Simulation summary

We ran r2SCAN meta-GGA on O/fcc Al(111) (ordered, one O atom per 1×1 cell) ((1×1) surface cell) (remark: the layer's order was imposed) and found that its d(Al–O), mean over bonds between added atoms and substrate is 1.78 angstrom.